MnCrF5 (C2/c, no. 15) by r²SCAN+U (remark: without LO-TO splitting) → highest zone-center phonon 626 cm-1
Ca5Al2P6 (Pbam) by DFT-r2SCAN → rms displacement along one axis at 298 K (Ca) 0.093 Å, rms displacement along one axis at 298 K (Al) 0.086 Å, rms displacement along one axis at 298 K (P) 0.085 Å